Computed values

We ran LAK on r2SCAN geometries on a Ga atom (bonded to 5 O; 3.14 Å from the defect) at an O vacancy holding two H (charge +2; as one H on metal and a hydroxyl; the missing O was bonded to 3 In and 1 Zn; nearest metals In at 2.1 Å, In at 2.1 Å, In at 2.6 Å, Zn at 2.7 Å and Ga at 3.2 Å) in a-InGaZnO4 obtained at a quenching rate of 3 K ps⁻¹ (remark: such values missed their lab check; a learned potential made the glass; the sign means little, as η is near 1) and found that its ⁷¹Ga NMR quadrupolar coupling parameter C_Q is -16.6 MHz.